Calculated properties

Si52N56H16 model of Si-rich a-SiN:H with 13% hydrogen content, reaction Si-N + HF → Si-F + H-N of one molecule with one Si-N bond, typical-bond average, N = 3 by r2SCAN+rVV10 (remark: this method missed its lab check on reaction energies; the glass is a bond-switching model; many such bonds gave no path; at some sites the attacked bond doesn't fully break) → reaction energy (from the free gas and the empty glass, negative if favourable) 0.54 eV
reaction Co(CO)2(NO)(NH3)(g) + e⁻ → Co(CO)2(NH3)⁺(g) + NO(g) + 2e⁻ by r2SCAN-D4//ωB97X-D3(BJ) (remark: not checked against measurements) → thermochemical threshold energy at 0 K 8.92 eV
a-Si3N4 with 4.3 NH2/nm² and 4.3 NH/nm², reaction [C5HF6O2]* + RuO4 → [C5HF6O2]O2RuO2* at a full inhibitor layer of hexafluoroacetylacetone (enol) (bound by Hhfac + NH2* → C5HO2F6* + NH3; 1.7 per nm²), less one molecule per cell,, 1.16 nm² slab cell, gas phase at 10 Pa by transition-state theory on rev-vdW-DF2//r2SCAN+rVV10 (remark: not checked against measurements; its edge-sharing tetrahedra may be unusually reactive; one patch of a glass that a learned potential made; the product can fall back, so it assumes a further step that takes 1 s; the slab has a lower form; with estimated vibrations) → log10 of the net rate per site in s⁻¹, ignoring competing reactions (150 °C) -0.6, log10 of the net rate per site in s⁻¹, ignoring competing reactions (250 °C) -2.5, log10 of the net rate per site in s⁻¹, ignoring competing reactions (350 °C) -4.1
AlAs (F-43m, cubic), C on Al's site at the antiphase boundary on (110), after in-plane rigid-body translation from the ideal configuration, in the +1 charge state by r2SCAN → distance from C to its nearest atom (on the site nearest the fault plane) 2.109 Å, distance from C to its nearest atom (far from the fault) 2.104 Å
O-deficient, Sr-doped monoclinic ZrO2 (P21/c), 6.25% of cation sites holding Sr and 3.12% of O sites empty for charge neutrality, zero pressure, one Zr30Sr2O62 SQS by r2SCAN (remark: not checked against measurements) → calculated band gap (counting any defect levels) 3.86 eV
stepped (0001) surface of 4H-SiC (bilayer step height), all other surface sites capped by H, reaction NH3(g) → NH2* + H* (dissociative adsorption) at two neighbouring atoms of a step's edge (bare C and bare C), periodic surface cell, 2.62 nm² by r2SCAN+rVV10 (remark: not checked against measurements) → adsorption energy before reaction (negative if bound) -1.12 eV, reaction energy (from the separated reactants to the product) -2.69 eV
bare AlN(10-10) surface, F atom (bonded to Al of the surface; F-surface Al 1.66 Å) of reacted NF3 (split into N (on N) and 3 × F (on Al)), adsorbate coverage of 1.08 per nm² by PBEsol ΔSCF on r2SCAN+rVV10 geometries (remark: not checked against measurements; other products may be lower) → core-level F 1s binding-energy shift (relative to F bonded to N in gaseous NF3) -6.30 eV
amorphous InGaZnO4 (a-InGaZnO4), O atom (of a hydroxyl; neighbours Ga at 1.89 Å (which has 5 O), In at 2.09 Å (5 O); H at 1.013 Å; 1.01 Å from the defect) at an O vacancy holding two H (charge +2; as one H on metal and a hydroxyl; the missing O was bonded to 2 In and 1 Zn; nearest metals In at 2.0 Å, In at 2.3 Å, Zn at 2.7 Å, Ga at 3.4 Å and Ga at 3.6 Å) by HSE06 ΔSCF on r2SCAN geometries (remark: a learned potential made the glass; the structure isn't a minimum in HSE06; without the cell's charged background, about 0.2 eV higher per unit of positive charge) → core-level O 1s binding-energy shift (relative to its element's mean in the defect-free film) 1.10 eV
tetragonal P42/nmc phase of ZrO2 with 12.5% of its cations replaced by Si atoms clustered on adjacent sites, σ = 0, Zr28Si4O64 supercell by PBEsol (remark: not checked against measurements; the tetragonal cell is distorted, and is tetragonal only on average) → mean optical permittivity 5.33
H guest atom in an interstitial hole of the asymmetric 70° (10 -6 -4 1)/(8 -6 -2 -9) grain boundary of A3 (hcp) Ru, MLIP stability rank 102/112 (rank 1 most stable), solute coverage 0.99 atoms/nm² by PBEsol + Landauer transport (remark: the same calculation in r2SCAN missed its lab check on pure metals' clean boundaries) → specific resistance added to the clean boundary's 0.058 fΩ m², specific resistance 0.821 fΩ m², mean electron reflection probability (incident from the (10 -6 -4 1) grain) 53.5 %, mean electron reflection probability (incident from the (8 -6 -2 -9) grain) 59.1 %, Landauer conductance per area 0.6862 ×10¹⁵ S/m²
H-transfer step from adsorbed AlH2 to the Rh(111) surface, AlH2* → AlH* + H* by harmonic transition-state theory on rev-vdW-DF2 (remark: this method missed its lab check on barriers; a bond is so stretched that an adsorbate may be little more than its pieces) → log10 of the forward rate constant in s⁻¹ (200 °C) 13.0, log10 of the forward rate constant in s⁻¹ (300 °C) 13.1, log10 of the forward rate constant in s⁻¹ (400 °C) 13.1
tetragonal (P42/nmc) Hf0.5Zr0.5O2 with La on 3.12% of the cation sites, Sc on 3.12% of the cation sites and compensating vacancies on 1.56% of the O sites, stress-free, one quasi-random Hf15Zr15LaScO63 cell by LDA (remark: the same calculation in r2SCAN+rVV10 missed its lab check; the tetragonal cell is distorted, and is tetragonal only on average) → energy relative to the polar Pca21 phase 14.1 meV per formula unit